Calculated properties

When Sb3AlP4 (space group Pmm2) is calculated with MACE-MPA-0 (machine-learned potential), the ΘD (elastic) is 238.1 K. When a 2D sheet of MnBi2Te4 (two layers, parallel, Te over Te) is calculated with PBE+D3(BJ), the largest on-site spin moment is 4.059 Bohr magnetons and the interlayer binding energy of the bilayer is 0.245 J m-2. When PbSnSeS (space group P4/mmm) is calculated with rSCAN (remark: doubtful: it includes the strain energy of another functional's geometry), the formation energy from the elements is -0.52 eV atom⁻¹. When a 2D sheet of indium monoselenide (two layers, parallel, Se over In) is calculated with r2SCAN+rVV10, the electron affinity (EA) is 4.43 eV. We ran vdW-DF-C09 on LiBiS2 (space group P4/mmm) and found that its mean atomic volume is 21.7 Å³ per atom. When ZrNbHfCN2 (space group Pmmn) (2 + 2 superlattice) is calculated with PBE, the density is 9.448 g/cm³, the mean nearest-neighbour distance is 2.239 Å, the lattice parameter a is 3.225 Å, the unit-cell parameter b is 13.65 Å, the c is 6.428 Å and the average bond length from Nb to its 6 closest atoms is 2.266 Å. We ran PBEsol on Ta2N (space group R-3m) and found that its mean density of states in a window of roughly ±0.4 eV centred on EF is 0.581 states/eV per atom. When LiInAu2B4C4 (space group P-3m1) (1 + 1 superlattice) is calculated with vdW-DF-cx (remark: doubtful: it includes the strain energy of another functional's geometry), the formation energy from the elements is 0.31 eV atom⁻¹. We ran PBE on Li3PSe2S2 (space group Fmm2) (1 + 1 superlattice) and found that its reciprocal of the direction-averaged inverse hole effective mass is 1.198 m_0. When a sheet of SnSe2 (two layers, turned 180°, Se over Se) is calculated with r2SCAN, the electron affinity (EA) is 5.37 eV. When NbSSe (space group P-6m2) is calculated with PBE+D3(BJ), the lattice parameter a is 3.358 Å, the c is 23.74 Å, the density is 5.842 g/cm³, the mean nearest-neighbour distance is 2.527 Å and the average bond length from Nb to its 6 closest atoms is 2.528 Å. When orthorhombic iron(II) disulfide is calculated with PBEsol (remark: doubtful), the static relative permittivity is 26.5. When FeS2 (Pa-3) is measured, the static permittivity is 26.31 (infrared reflectivity oscillator fit).